First-principles data

interface between amorphous Hf₀.₇Y₀.₃O₁.₃₅N₀.₃₄ and GaN
functional: r2SCAN with hybrid band edges
remark: a learned potential made the glass
valence band offset (VBO, barrier for holes): 0.339 eV

amorphous HfO₂–crystalline Hf₃YN₄ interface, interfacial oxygen 2 nm⁻²
functional: r2SCAN with HSE06 band edges
remark: a learned potential made the glass; doubtful
Schottky barrier to the valence band: 4.401 eV